compound	case	method	remark	heat of formation [eV atom⁻¹]
InC12	2D sheet	r²SCAN+rVV10	doubtful: it includes the strain energy of another functional's geometry	0.07